Calculated properties

DFT (r2SCAN) gives Mn$_{3}$Ga (space group I4/mmm, tetragonal) a ΔE$_{f}$ of -0.16 eV/atom.